Calculated properties

| formula | space group | system | method | result |
|---|---|---|---|---|
| β-Ga2O3 | C2/m | Tc on Ga's site, charge +3, spin 1/2, on the Ga site with 4 O at a mean 1.84 Å, about Cs symmetry, nucleus: Ga with 6 O at 1.87 to 2.18 Å, 3.35 Å from the atom with the most spin | DD-PBE0 on HSE06 geometries | ⁶⁹Ga quadrupolar coupling constant C_Q 8.59 MHz; Voronoi atomic spin population ρ 0.002 electrons |
| hexagonal gallium nitride | - | Fe-on-Ga substitution neighboring a Si-on-Ga substitution (Fe(Ga)–Si(Ga)), charge +1, spin 5/2, about C1 symmetry, nucleus: Ga with 4 N at 1.93 to 2.01 Å, 3.15 Å from the atom with the most spin | DFT-HSE06 | ⁶⁹Ga quadrupolar coupling constant C_Q 15.2 MHz; electric field gradient asymmetry parameter 0.05; Voronoi atomic spin population ρ 0.010 electrons; N_s↑ − N_s↓ in the atom's PAW sphere 0.002 electrons; site-projected net spin of p character (PAW sphere) 0.004 electrons; d contribution to the site's PAW-sphere spin magnetisation 0.004 electrons |
| alpha-alumina | - | Ga-on-Al substitution neighboring a vacant Al site (Ga(Al)–Vac(Al)), charge -2, spin 1/2, about C1 symmetry, nucleus: Ga with 6 O at 1.81 to 2.19 Å, part of the defect, 4.13 Å from the atom with the most spin | DD-PBE0 on HSE06 geometries | ⁶⁹Ga quadrupolar coupling constant C_Q -18.3 MHz; Voronoi atomic spin population ρ 0.000 electrons |